Computed values

Crystal  Space group  System  Method  Result
SrNiO3  P63mc  -0.75% biaxial strain in the (11-20) plane  PET-OMat-S (machine-learned potential)  energy relative to the unstrained cell 0.779 meV/atom; mean in-plane stress, positive in tension -1.366 GPa
Cd3 Mg1 Se3 Te1  Pmm2  -  HSE06 hybrid DFT  calculated band gap 0.00 eV
Ag-Co-Al compound Ag5CoAl4  P4/mmm  lattice fixed to that of Ir5CoAl4  DFT (PBEsol)  calculated band gap 0.00 eV
Ge1 Hf1 O4  I41/a  -  MGGAC  calculated smallest direct gap 5.510 eV